Computed values

Formula	Space group	Case	Functional	Remark	Result
tetragonal strontium tin phosphide (Sr<sub>4</sub>SnP)	P4/mmm	-	DFT (PBEsol)	-	D(E) averaged from about 0.2 eV below to about 0.2 eV above E<sub>F</sub> 0.453 states/eV per atom; polycrystalline shear modulus in the Voigt-Reuss-Hill approximation 17.24 GPa; Young's modulus (Voigt–Reuss–Hill average) 43.80 GPa; elastic constant C<sub>11</sub> 54.53 GPa; elastic constant C<sub>12</sub> 28.63 GPa; elastic constant C<sub>13</sub> 12.50 GPa
triclinic ordered Sr<sub>0.7</sub>Ca<sub>0.3</sub>	P-1	(100) surface, 11.1 Å slab	HSE12s	doubtful	D(E) averaged from about 0.2 eV below to about 0.2 eV above E<sub>F</sub> 1.222 states/eV per atom
tetragonal Ag-Cu compound Ag<sub>3</sub>Cu<sub>2</sub>	I4/mmm	(110) surface, 4.0 Å slab	DFT-LDA	doubtful	D(E) averaged from about 0.2 eV below to about 0.2 eV above E<sub>F</sub> 0.278 states/eV per atom
hexagonal Hf-Rh-Pd-Al compound Hf<sub>3</sub>Rh<sub>2</sub>PdAl<sub>3</sub>	P-62m	(10-10) surface, 12.3 Å slab	BEEF-vdW	-	D(E) averaged from about 0.2 eV below to about 0.2 eV above E<sub>F</sub> 0.728 states/eV per atom
hexagonal calcium zinc germanide (CaZnGe)	P6<sub>3</sub>/mmc	(11-20) surface, 6.4 Å slab	HSE06 hybrid DFT	-	D(E) averaged from about 0.2 eV below to about 0.2 eV above E<sub>F</sub> 0.251 states/eV per atom
monoclinic barium strontium tantalum oxide (Ba<sub>2</sub>SrTaO<sub>6</sub>)	C2/m	(010) surface, 6.0 Å slab	HISS	-	D(E) averaged from about 0.2 eV below to about 0.2 eV above E<sub>F</sub> 0.638 states/eV per atom
tetragonal ordered Mg<sub>0.2</sub>Zn<sub>0.8</sub>Zr	P4/mmm	-	HSE06 hybrid DFT	-	D(E) averaged from about 0.2 eV below to about 0.2 eV above E<sub>F</sub> 0.259 states/eV per atom
tetragonal Ta-W compound TaW<sub>4</sub>	I4/m	-	HSE06 hybrid DFT	-	D(E) averaged from about 0.2 eV below to about 0.2 eV above E<sub>F</sub> 0.295 states/eV per atom
Nb4VIr5	P4/mmm	-	DFT-LDA	-	D(E) averaged from about 0.2 eV below to about 0.2 eV above E<sub>F</sub> 0.913 states/eV per atom
monoclinic ruthenium cobalt nickel silicide (Ru<sub>2</sub>Co<sub>2</sub>NiSi<sub>10</sub>)	C2/m	(110) surface, 9.1 Å slab	HSE06 hybrid DFT	-	D(E) averaged from about 0.2 eV below to about 0.2 eV above E<sub>F</sub> 0.247 states/eV per atom
tetragonal Hf-Ru-Pd-Ga compound HfRuPdGa	I-4m2	(100) surface, 8.4 Å slab	r2SCAN+rVV10	-	D(E) averaged from about 0.2 eV below to about 0.2 eV above E<sub>F</sub> 0.519 states/eV per atom
Pt-Zn-In compound PtZnIn	-	slab cut parallel to the (110) plane, thickness ≈ 11 Å, Al substituted for the outermost In	DFT-LDA	-	D(E) averaged from about 0.2 eV below to about 0.2 eV above E<sub>F</sub> 0.447 states/eV per atom
tetragonal Y-Ag-Zn compound Y<sub>4</sub>AgZn	P4/mmm	(110) surface, 12.5 Å slab	DFT (PBEsol)	-	D(E) averaged from about 0.2 eV below to about 0.2 eV above E<sub>F</sub> 1.348 states/eV per atom
HfIrCuAl	F-43m	(110) surface, 4.4 Å film	DFT (PBEsol)	-	D(E) averaged from about 0.2 eV below to about 0.2 eV above E<sub>F</sub> 1.003 states/eV per atom
hexagonal Zr-V-Ir compound Zr<sub>2</sub>V<sub>3</sub>Ir	P6<sub>3</sub>/mmc	(10-10) surface, 8.9 Å slab	r2SCAN+SOC	-	D(E) averaged from about 0.2 eV below to about 0.2 eV above E<sub>F</sub> 1.178 states/eV per atom
Hf2TiMoN2	Amm2	-	r2SCAN+D3(BJ)-ATM+SOC	-	D(E) averaged from about 0.2 eV below to about 0.2 eV above E<sub>F</sub> 0.476 states/eV per atom
Ba4CuZn	P4/mmm	-	DFT (PBEsol)	-	D(E) averaged from about 0.2 eV below to about 0.2 eV above E<sub>F</sub> 1.098 states/eV per atom; polycrystalline shear modulus in the Voigt-Reuss-Hill approximation 10.60 GPa; Young's modulus (Voigt–Reuss–Hill average) 26.20 GPa; elastic constant C<sub>11</sub> 38.46 GPa; elastic constant C<sub>12</sub> 8.36 GPa; elastic constant C<sub>13</sub> 7.71 GPa
tetragonal Sc-Hf-Sn compound ScHfSn	P4/nmm	(100) surface, 10.5 Å slab	r2SCAN meta-GGA	-	D(E) averaged from about 0.2 eV below to about 0.2 eV above E<sub>F</sub> 1.013 states/eV per atom
tetragonal Sc-Pd-Cu compound Sc<sub>2</sub>PdCu	P4/mmm	(110) surface, 9.2 Å slab	MS-B86bl	doubtful	D(E) averaged from about 0.2 eV below to about 0.2 eV above E<sub>F</sub> 0.740 states/eV per atom
trigonal In3 P1 Sb2	P-3m1	(11-20) surface, 8.0 Å slab	DFT (PBEsol)	-	D(E) averaged from about 0.2 eV below to about 0.2 eV above E<sub>F</sub> 0.527 states/eV per atom
TaAs2	I4/mmm	(100) surface, 10.2 Å film	MS1	-	D(E) averaged from about 0.2 eV below to about 0.2 eV above E<sub>F</sub> 0.697 states/eV per atom
Pd-Ni compound PdNi<sub>4</sub>	-	slab cut parallel to the (100) plane, t<sub>film</sub> ≈ 7 Å, surface ∥ parent {211}_cubic, outermost Ni → Pt	r2SCAN meta-GGA	-	D(E) averaged from about 0.2 eV below to about 0.2 eV above E<sub>F</sub> 0.914 states/eV per atom; spin polarization near E<sub>F</sub> -59.25 %; maximum local spin moment 0.983 Bohr magnetons
Ta3Nb4Mn	P4/mmm	(110) surface, 11.3 Å film	HISS	doubtful: the cells may be in different spin or electronic states, so their differences needn't come from the stated change	D(E) averaged from about 0.2 eV below to about 0.2 eV above E<sub>F</sub> 0.890 states/eV per atom
monoclinic ordered Hf<sub>0.5</sub>Ti<sub>0.5</sub>N	C2/m	(100) surface, 4.6 Å slab	DFT-LDA	-	D(E) averaged from about 0.2 eV below to about 0.2 eV above E<sub>F</sub> 0.706 states/eV per atom